DFT results

r2SCAN meta-GGA gives Ti₅Pb [P2/m, No. 10] a volume of 18.2 Å³/atom.
SevenNet-l3i5 (machine-learned potential) predicts that Al₃Ni₂ [Cmmm, No. 65] has a volume of 13.5 Å³/atom.
HSE06 hybrid DFT predicts that RbAgSe [P4/nmm, No. 129] has a volume of 28.6 Å³/atom.
Tersoff (force field) predicts that zinc-blende SiGe [F-43m] (+2.4% biaxial strain in the (110) plane) has a volume of 22.0 Å³/atom.